Computed values

1. HfO2 [Pca21], F on O's site next to Y on Hf's site, in its lowest form at each charge: HSE (remark: the supercell may bias an open shell's anisotropy; not checked against measurements) dΔE_f/dε for (001) in-plane biaxial strain (positive in tension), q = +1, ε_F = 0 at the VBM -115 meV/%, dE_f/dε (uniaxial stress ∥ [100], tensile ε > 0, q = +1, E_F = E_VBM) -22 meV/%